With r2SCAN, we obtain for zirconium replacing aluminum (Zr_Al) in alpha-Al2O3 (space group R-3c, rhombohedral) (zero net charge, N↑ − N↓ = 1) an on-site IFC of Zr (softest axis) of 22.5 eV/Å², an on-site IFC of Zr (intermediate axis) of 31.4 eV/Å² and a maximum principal value of the onsite force-constant tensor Φii of the zirconium atom of 34.0 eV/Å².
With PBEsol, we obtain for zirconium replacing aluminum (Zr_Al) in wurtzite AlN (space group P6_3mc, hexagonal) (net charge: -1, number of unpaired electrons: 2) (remark: from a small supercell, whose images affect the defect strongly) an on-site IFC of Zr (softest axis) of 12.8 eV/Å², an on-site IFC of Zr (intermediate axis) of 25.0 eV/Å² and a maximum principal value of the onsite force-constant tensor Φii of the zirconium atom of 25.0 eV/Å².